Computed values

| Compound | Space group | Functional | Refractive index in the long-wavelength limit | ε∞ | Refractive index n (λ = 589 nm) | Long-wavelength refractive-index anisotropy | Birefringence at a wavelength of 589 nm | Abbe number |
|---|---|---|---|---|---|---|---|---|
| MnMgPbBr6 | P-31c, no. 163 | r²SCAN+U+rVV10 shifted to the HSE06 gap | 2.04 | 4.17 | 2.12 | 0.001 | 0.001 | 18 |